Simulation summary

## orthorhombic AlFe₂YC (Cmcm)
r²SCAN with spin–orbit coupling results
MAE per unit volume: 0.40 MJ/m³
magnetocrystalline anisotropy (MCA): 0.090 meV per magnetic atom

## tetragonal GaNi₆Ti (P4/mmm)
r²SCAN with spin–orbit coupling results
MAE per unit volume: -0.036 MJ/m³
magnetocrystalline anisotropy (MCA): -0.0040 meV per magnetic atom

## monoclinic VGa₄LiO₈ (C2/m)
r²SCAN with spin–orbit coupling results
MAE per unit volume: 0.0008 MJ/m³
magnetocrystalline anisotropy (MCA): 0.0007 meV per magnetic atom

## tetragonal RhFeZr₂ (P4/mmm)
r²SCAN with spin–orbit coupling results
MAE per unit volume: -0.086 MJ/m³
magnetocrystalline anisotropy (MCA): -0.037 meV per magnetic atom

## monoclinic Mn₄CuO₈ (C2/m)
r²SCAN with spin–orbit coupling results
MAE per unit volume: 1.31 MJ/m³
magnetocrystalline anisotropy (MCA): 0.25 meV per magnetic atom
anisotropy field: 3.3 T
dimensionless magnetic hardness (κ): 1.29
theoretical limit of the magnetic energy product (BH)_max: 197 kJ/m³

## hexagonal GaCrMoC (P6̄m2)
r²SCAN with spin–orbit coupling results
MAE per unit volume: -0.38 MJ/m³
magnetocrystalline anisotropy (MCA): -0.12 meV per magnetic atom

## Mn5Sb (Cmmm)
r²SCAN with spin–orbit coupling results
MAE per unit volume: 0.22 MJ/m³
magnetocrystalline anisotropy (MCA): 0.025 meV per magnetic atom
anisotropy field: 1.4 T
dimensionless magnetic hardness (κ): 1.33
theoretical limit of the magnetic energy product (BH)_max: 30 kJ/m³

## tetragonal InMnCo₂ (P4/mmm)
r²SCAN with spin–orbit coupling results
MAE per unit volume: -0.22 MJ/m³
magnetocrystalline anisotropy (MCA): -0.025 meV per magnetic atom

## La3FeC4 (C2/m)
r²SCAN with spin–orbit coupling results
MAE per unit volume: 0.0074 MJ/m³
magnetocrystalline anisotropy (MCA): 0.0064 meV per magnetic atom

## rhombohedral Al₄PdNiCo₂ (R3̄m)
r²SCAN with spin–orbit coupling results
MAE per unit volume: -0.0070 MJ/m³
magnetocrystalline anisotropy (MCA): -0.0022 meV per magnetic atom

## orthorhombic MnCaBaSe₃ (Cmcm)
r²SCAN with spin–orbit coupling results
MAE per unit volume: 0.0084 MJ/m³
magnetocrystalline anisotropy (MCA): 0.0086 meV per magnetic atom

## tetragonal RhCoFe₂ (P4/mmm)
r²SCAN with spin–orbit coupling results
MAE per unit volume: 0.024 MJ/m³
magnetocrystalline anisotropy (MCA): 0.0025 meV per magnetic atom

## orthorhombic Ga₆RhCo₅ (Cmmm)
r²SCAN with spin–orbit coupling results
MAE per unit volume: 0.0095 MJ/m³
magnetocrystalline anisotropy (MCA): 0.0017 meV per magnetic atom

## orthorhombic NiCo₆Ti₅ (Immm)
r²SCAN with spin–orbit coupling results
MAE per unit volume: 0.038 MJ/m³
magnetocrystalline anisotropy (MCA): 0.0052 meV per magnetic atom
anisotropy field: 0.23 T
dimensionless magnetic hardness (κ): 0.52
theoretical limit of the magnetic energy product (BH)_max: 36 kJ/m³

## monoclinic GaFe₄V (C2/m)
r²SCAN with spin–orbit coupling results
MAE per unit volume: 0.56 MJ/m³
magnetocrystalline anisotropy (MCA): 0.051 meV per magnetic atom
anisotropy field: 1.1 T
dimensionless magnetic hardness (κ): 0.66
theoretical limit of the magnetic energy product (BH)_max: 323 kJ/m³

## orthorhombic Fe₅Ti (Cmmm)
r²SCAN with spin–orbit coupling results
MAE per unit volume: 0.27 MJ/m³
magnetocrystalline anisotropy (MCA): 0.025 meV per magnetic atom
anisotropy field: 0.41 T
dimensionless magnetic hardness (κ): 0.35
theoretical limit of the magnetic energy product (BH)_max: 408 kJ/m³

## tetragonal FeSr₂O₃Br (P4/nmm)
r²SCAN with spin–orbit coupling results
MAE per unit volume: -0.17 MJ/m³
magnetocrystalline anisotropy (MCA): -0.12 meV per magnetic atom

## orthorhombic Co₁₃Cr₃ (Amm2)
r²SCAN with spin–orbit coupling results
MAE per unit volume: 0.028 MJ/m³
magnetocrystalline anisotropy (MCA): 0.0019 meV per magnetic atom

## orthorhombic manganese tungstate (Cmcm)
r²SCAN with spin–orbit coupling results
MAE per unit volume: 0.051 MJ/m³
magnetocrystalline anisotropy (MCA): 0.027 meV per magnetic atom

## tetragonal AgPtPd₆ (P4/mmm)
r²SCAN with spin–orbit coupling results
MAE per unit volume: -1.69 MJ/m³
magnetocrystalline anisotropy (MCA): -0.18 meV per magnetic atom

## tetragonal PdMnZr₂ (P4/mmm)
r²SCAN with spin–orbit coupling results
MAE per unit volume: 0.27 MJ/m³
magnetocrystalline anisotropy (MCA): 0.13 meV per magnetic atom
anisotropy field: 2.4 T
dimensionless magnetic hardness (κ): 2.05
theoretical limit of the magnetic energy product (BH)_max: 16 kJ/m³

## monoclinic AuPdFe (C2/m)
r²SCAN with spin–orbit coupling results
MAE per unit volume: 0.43 MJ/m³
magnetocrystalline anisotropy (MCA): 0.12 meV per magnetic atom
anisotropy field: 1.2 T
dimensionless magnetic hardness (κ): 0.80
theoretical limit of the magnetic energy product (BH)_max: 169 kJ/m³

## orthorhombic ZnCo₆Fe₅ (Immm)
r²SCAN with spin–orbit coupling results
MAE per unit volume: 0.035 MJ/m³
magnetocrystalline anisotropy (MCA): 0.0027 meV per magnetic atom
anisotropy field: 0.043 T
theoretical limit of the magnetic energy product (BH)_max: 69 kJ/m³

## tetragonal InPt₉Fe₂ (P4/mmm)
r²SCAN with spin–orbit coupling results
MAE per unit volume: -0.43 MJ/m³
magnetocrystalline anisotropy (MCA): -0.24 meV per magnetic atom